| compound | system | method | remark | 0 K thermochemical threshold energy [eV] |
|---|---|---|---|---|
| gas-phase dissociative ionization e⁻ + PMe2(tBu) → PMe2⁺ + tBu + 2 e⁻ | - | ωB97M-V//ωB97X-D3(BJ) | not checked against measurements | 10.58 |
| the gas-phase dissociative ionization e⁻ + VCl3(NHtBu) → VCl2(NHtBu) + Cl⁺ + 2 e⁻ | - | ωB97M-V//ωB97X-D3(BJ) | not checked against measurements | 16.12 |
| gas-phase dissociative ionization e⁻ + TiH(vinyl)3 → Ti(vinyl)3 + H⁺ + 2 e⁻ | - | r2SCAN-D4//ωB97X-D3(BJ) | not checked against measurements | 16.14 |
| gas-phase dissociative ionization e⁻ + GaMe2(hmds) → GaMe2 + hmds⁺ (rearranged) + 2 e⁻ | hmds: bis(trimethylsilyl)amido | PBE0-D3(BJ)//ωB97X-D3(BJ) | not checked against measurements | 9.62 |
| the gas-phase ion-pair formation e⁻ + Co(NH2)(iPr-amd) → Co(NH2)⁻ + iPr-amd⁺ (rearranged) + e⁻ | iPr-amd: N,N'-diisopropylacetamidinato | ωB97M-V//ωB97X-D3(BJ) | not checked against measurements | 8.59 |
| gas-phase ion-pair formation e⁻ + SnCl2(OiPr) → SnCl(OiPr)⁺ + Cl⁻ + e⁻ | - | CCSD(T)//ωB97X-D3(BJ) | not checked against measurements | 7.48 |
| the gas-phase dissociative electron attachment e⁻ + Pd(NH2)(hfac) → Pd(hfac)⁻ + NH2 | hfac: hexafluoroacetylacetonato | ωB97M-V//ωB97X-D3(BJ) | not checked against measurements | 0.14 |
| gas-phase dissociative ionization e⁻ + PH(NEt2)2 → PH(NEt2) + NEt2⁺ (rearranged) + 2 e⁻ | - | ωB97M-V//ωB97X-D3(BJ) | not checked against measurements | 7.91 |
| gas-phase dissociative electron attachment e⁻ + YCp2Br → YCp2 + Br⁻ | - | r2SCAN-D4//ωB97X-D3(BJ) | not checked against measurements | 1.59 |
| gas-phase dissociative ionization e⁻ + AlCl2(NMe2) → AlCl2 + NMe2⁺ (rearranged) + 2 e⁻ | - | B2GP-PLYP-D3(BJ)//ωB97X-D3(BJ) | not checked against measurements | 9.74 |
| the gas-phase dissociative electron attachment e⁻ + Y(NH2)(OiPr)2 → Y(OiPr)2 + NH2⁻ | - | B2GP-PLYP-D3(BJ)//ωB97X-D3(BJ) | not checked against measurements | 3.32 |
| dissociative electron attachment to gas-phase Ni(CO)3(NH3) producing Ni(CO)3⁻ and NH3 | - | CCSD(T)//ωB97X-D3(BJ) | not checked against measurements; some of this molecule's thresholds have a large triples correction | -0.26 |
| gas-phase dissociative electron attachment e⁻ + CoCl2(OMe2) → CoCl2⁻ + Me2O | - | CCSD(T)//ωB97X-D3(BJ) | not checked against measurements | -1.49 |
| the gas-phase dissociative electron attachment e⁻ + Pt(C2Me2)(CO)2 → Pt(C2Me2)(CO)⁻ + CO | C2Me2: 2-butyne | B2GP-PLYP-D3(BJ)//ωB97X-D3(BJ) | not checked against measurements | 0.69 |
| the gas-phase ion-pair formation e⁻ + Ga(NH2)(NHtBu)2 → Ga(NHtBu)2⁺ + NH2⁻ + e⁻ | - | ωB97M-V//ωB97X-D3(BJ) | not checked against measurements | 8.90 |
| the gas-phase dissociative ionization e⁻ + Y(NEtMe)2(OH) → Y(NEtMe)(OH)⁺ (rearranged) + NEtMe + 2 e⁻ | - | r2SCAN-D4//ωB97X-D3(BJ) | not checked against measurements | 8.39 |